Crystal, Space group, Theory, Free-carrier plasma energy without interband screening [eV], Lowest-energy plasmon [eV], Solar absorptance of an opaque sample [%], Luminous transmittance T_lum for a 10 nm thin film [%], "Mean ε2 over 800–2500 nm (interband only, no Drude term)"
TaRu2Be, Fm-3m, r2SCAN, 5.17, 15.92, 46, 20, 16